Simulation summary

formula, symmetry, system, method, result
Sc2ZnN, P6_3/mmc, -, r²SCAN, ρ 4.46 g cm⁻³; energy above the lowest-energy combination of other phases 165 meV per atom; cohesive energy (E_coh) 4.71 eV per atom; D(E_F) 0.60 per eV per atom
Cu2MgGeTe4, I-42m, -, DD-r²SCANH with spin-orbit coupling, DD-r2SCANH minimum direct gap minus fundamental gap 0.01 eV
CaHf(BO3)2, R-3, -, r²SCAN, cell volume per atom 11 Å³ per atom
AgZnInTe3, I-42d, -, "derived from HSE06, and from the study of doping limits (r²SCAN, against HSE06's band edges)", energy difference between the n-type and p-type doping limits 0.74 eV
cubic antiperovskite Ca3GeO, Pm-3m, -, r²SCAN, ρ 3.33 g cm⁻³; energy above the lowest-energy combination of other phases -20 meV per atom; cohesive energy (E_coh) 4.34 eV per atom
Cd2Ge2AsP3, C2, substitutional tin impurity at the arsenic site, "the study of a defect (r²SCAN, against HSE06's band edges)", "formation energy of the defect with the Fermi level at mid-gap, under growth conditions that favour it 1.47 eV; mid-gap defect formation energy minimised over sites and allowed chemical potentials 1.47 eV"
HgCd3S4, P-43m, interstitial hydrogen, the study of a defect in HSE06 (with r²SCAN+rVV10's lattice and size correction), "HSE06 defect formation energy of interstitial hydrogen in the +1 charge state (Fermi level at the VBM, H2 gas reservoir) 0.00 eV"
V3B2, P4/mbm, (211) surface, r²SCAN, surface energy per unit area 3.7 J/m²
Nb3AlC2, P6_3/mmc, -, r²SCAN+rVV10, modulus of elasticity in shear 151 GPa; modulus of elasticity 367 GPa
W3Cr5, Amm2, (001) surface, r²SCAN, surface energy per unit area 3.0 J/m²
BaSeF6, R-3m, -, r²SCAN, ρ 4.61 g cm⁻³; energy above the lowest-energy combination of other phases 41 meV per atom; cohesive energy (E_coh) 3.89 eV per atom
Nd5Ir2(100), C2/c, -, r²SCAN, surface energy per unit area 0.9 J/m²
Mg2PtGe2, C2/m, (110) surface, r²SCAN, surface energy per unit area 0.9 J/m²
HfZr3BN3, Pm-3m, -, r²SCAN, cell volume per atom 12 Å³ per atom
Pr3P2Se(10-12), P-3m1, -, r²SCAN, r2SCAN molecular adsorption energy of NH3 -0.87 eV
CaY2O4, Fd-3m, -, HSE06, calculated direct band gap 5.93 eV; calculated E_g (with SOC) 5.81 eV; ρ 4.25 g cm⁻³; energy above the lowest-energy combination of other phases 43 meV per atom
Pb16CrZr15O48, P1, -, HSE06, calculated energy gap 2.2 eV
TmAuW2O8, P2/c, -, r²SCAN, K_0 77 GPa
Ba7GeTa16O48, P31m, -, PBEsol, cell volume per atom 15 Å³ per atom
Al2SbP(113), P-4m2, -, r²SCAN+rVV10, surface energy per unit area 0.9 J/m²
1T-TiSeS, -, -, r²SCAN+rVV10, K_0 39 GPa
ZnSiF6(01-12), R-3, against: GaN, r²SCAN+rVV10, ionization potential (semilocal DFT) 10.52 eV; electron affinity χ from a semilocal functional 3.70 eV
Sc6Se5S(131), C2/m, -, r²SCAN, surface energy per unit area 0.6 J/m²
PtCu2Zn, P4/mmm, (221) surface, r²SCAN, workfunction 4.7 eV